Simulation summary

At the r2SCAN with spin–orbit coupling level, Nb3Fe8Pt (P3m1) shows a magnetic anisotropy energy density of -2.31 MJ/m³ and a magnetic anisotropy ΔE of -0.29 meV per magnetic atom.
According to r²SCAN, Hf2CoGe2 (C2/m) has a stiffness coefficient c13 of 84.5 GPa and a stiffness coefficient c33 of 237 GPa.
According to r²SCAN, Rh4AuZn5 (P4/mmm) has a gold electric field gradient (V_zz) of -14.5 ×10²¹ V/m², a η of the EFG at Au of 0.00, an absolute value of eQV_zz/h at the gold nucleus of 192 MHz and a highest pure quadrupole resonance frequency of gold of 96.2 MHz.
At the r2SCAN with spin–orbit coupling level, FeRh4ZnGa2 (P4/mmm) shows a magnetic anisotropy energy density of 0.14 MJ/m³, a magnetic anisotropy ΔE of 0.092 meV per magnetic atom and a μ₀H_K of 0.71 T.